First-principles data

Within HSE06 on r2SCAN geometries, an In atom (bonded to 6 O at 2.10 to 2.21 Å) in amorphous InGaZnO4 (cooled at 270 K/ps) (defect-free, quenched sample 4) (remark: such values missed their lab check, which had only other elements; a learned potential made the glass) is found to have a C_Q(¹¹⁵In) of -156 MHz.